* Al1 Hf1 Pt6 (P4/mmm, No. 123): r2SCAN meta-GGA bulk modulus 247 GPa